Simulation summary

Task: estimate the r2SCAN+rVV10 result for the reaction PCl3(g) → PCl2* + Cl* (dissociative adsorption) at two bonded surface atoms (bare Ge and bare Ge) on otherwise H-covered Ge(110) (1.36 nm² cell).
Answer: P-Ge distance at the transition state (a bond that the reaction forms) 2.89 Å, Cl-Ge distance at the transition state (a bond that the reaction forms) 2.34 Å, P-Cl distance at the transition state (a bond that the reaction breaks) 2.53 Å and lower bound on the transition state's imaginary frequency 154 cm-1